DFT results

compound; space group; method; result
CoZn3; I4/mmm, no. 139; r²SCAN; total magnetic moment per atom 0.26 μ_B/atom
BaMoO3(110) [Pm-3m]/ZrRu(110) [Pm-3m] interface; -; r2SCAN+rVV10; "work of separation per unit area 2.55 J/m2; minimum distance across the interface d_min 2.04 Å; ΔΦ (BaMoO3 relative to ZrRu) -0.753 eV"
CuBSe2(110) [I-42d]/InS(010) [Pnnm] interface; -; r2SCAN+rVV10; "work of separation per unit area 0.463 J/m2; minimum distance across the interface d_min 1.88 Å; interfacial dipole shift -1.12 eV"
Fm-3m Au(111) on P4/nmm NaMgAs(001), fit 2; -; r2SCAN+rVV10; "minimum distance across the interface d_min 2.72 Å; interfacial dipole shift 2.61 eV"